Simulation summary

In-Zn-O in the amorphous phase (In:Zn at. ratio 2:1), 48 In atoms, melt-quench model no. 5, without defects / r2SCAN with semicore states (remark: such values missed their lab check, which had only other elements; a learned potential made the glass) / absolute indium-115 quadrupolar coupling C_Q averaged over all indium atoms 203 MHz / mean absolute value of C_Q (e²qQ/h) for ¹¹⁵In in the 21 InO5 polyhedra 222 MHz / mean absolute value of C_Q (e²qQ/h) for ¹¹⁵In in the 26 InO6 polyhedra 179 MHz